Simulation summary

Q: What does r²SCAN+rVV10//rev-vdW-DF2 give for the reaction SiH2Cl2* → SiHCl2* + H* on Si-terminated PtSi(011) (axes b < a < c) precovered with 4.4 PF3 per nm² (1.58 nm² of surface per periodic cell) (remark: the same calculation in rev-vdW-DF2 missed its lab check on clean surfaces' barriers; the layer has a lower arrangement that the search missed; the barrier may be too high, as the path starts above the reactants' lowest state; the layer rearranges into a higher form than its reference, and a lower one may exist; the search may have missed a lower arrangement of the layer)?
A: The ETS − EIS, with the adsorbed reactant as initial state is 0.78 eV, the ETS − E(gas-phase reactant) is 0.49 eV and the ΔEa,app (covered − clean), with gas-phase reference states is 0.59 eV.